Computed values

r2SCAN run on tetragonal WN2 (tungsten dinitride) (space group P4_2/mnm) finished: calculated band-gap energy = 0.00 eV
HSE06 run on triclinic Bi2Sb2TeSe5 (space group P-1) finished: calculated band-gap energy = 0.69 eV
r2SCAN run on monoclinic VPdGe2 (space group P2_1/m) finished: calculated band-gap energy = 0.00 eV
HSE06 run on cubic TlInSiF6 (space group Fm-3m) finished: calculated band-gap energy = 4.78 eV
r2SCAN run on triclinic SrBi2NiSe5 (space group P-1) finished: calculated band-gap energy = 0.00 eV
r2SCAN run on tetragonal BaSrPb2Cd4O8 (space group I4/mmm) finished: calculated band-gap energy = 0.00 eV
G0W0 with spin-orbit coupling run on BeAl2GeN4 (space group Pc) finished: calculated band-gap energy = 5.93 eV
r2SCAN+rVV10 run on triclinic ZnAlPO (space group P1) finished: calculated band-gap energy = 0.98 eV
r2SCAN run on orthorhombic TaVGe2 (space group Cmmm) finished: calculated band-gap energy = 0.00 eV
r2SCAN run on orthorhombic Li6Nb4Mn5H30 (space group Imm2) finished: calculated band-gap energy = 0.00 eV
r2SCAN run on monoclinic Ta2Zn4N (space group P2/m) finished: calculated band-gap energy = 0.00 eV
r2SCAN+rVV10 run on monoclinic As4Te4 (space group C2/c), nonmagnetic calculation finished: calculated band-gap energy = 0.00 eV
GW (G0W0 from HSE06) run on monoclinic CaLaMgTaO6 (space group P2_1), start: HSE06 finished: calculated band-gap energy = 7.08 eV
HSE06 run on monoclinic CrVO4 (chromium vanadate) (space group Cc) finished: calculated band-gap energy = 2.53 eV [observed: CrVO4 (phase II): band gap 2.6 eV]
r2SCAN+rVV10 run on rhombohedral Ba6Si2OS (space group R-3) finished: calculated band-gap energy = 0.84 eV
r2SCAN+rVV10 run on orthorhombic InGaS (space group Cmcm) finished: calculated band-gap energy = 0.00 eV
r2SCAN run on Cs3CdO2(NO3) (space group P-1) finished: calculated band-gap energy = 1.22 eV
r2SCAN+U+rVV10 run on monoclinic Co2In2ZrTeO10 (space group P2_1) finished: calculated band-gap energy = 1.38 eV
r2SCAN run on tetragonal FePd2Al3 (space group P4/mmm) finished: calculated band-gap energy = 0.00 eV
HSE06 run on cubic CaSiF6 (calcium hexafluorosilicate) (space group Fm-3m) finished: calculated band-gap energy = 9.77 eV
r2SCAN run on tetragonal PdSi3 (space group I-4m2) finished: calculated band-gap energy = 0.00 eV
HSE06 run on orthorhombic MnTiN2 (space group Pna2_1) finished: calculated band-gap energy = 2.50 eV
r2SCAN run on SrBiMnFeO5 (space group P4/nmm) finished: calculated band-gap energy = 0.91 eV
r2SCAN run on Ta4Ge (space group C2) finished: calculated band-gap energy = 0.00 eV
r2SCAN run on orthorhombic La2Yb2Te5 (space group Cmcm) finished: calculated band-gap energy = 0.00 eV
r2SCAN run on Ag2TcBr6 (space group P-31m) finished: calculated band-gap energy = 1.09 eV
r2SCAN run on cubic Li2Pd (space group Fm-3m) finished: calculated band-gap energy = 0.00 eV
r2SCAN+rVV10 run on monoclinic CoSiTe4 (space group P2_1) finished: calculated band-gap energy = 0.00 eV
HSE06 run on orthorhombic PdGeS3 (space group Pbam) finished: calculated band-gap energy = 2.41 eV
r2SCAN run on monoclinic MgGa2GeO6 (space group P2_1/c) finished: calculated band-gap energy = 3.26 eV
HSE06 run on diindium pentatelluride(I) finished: calculated band-gap energy = 1.33 eV
r2SCAN run on cubic MgO (magnesium oxide) (space group Pa-3) finished: calculated band-gap energy = 3.67 eV [observed: MgO (rock-salt, Fm-3m): band gap 8.0 eV (approximate value)]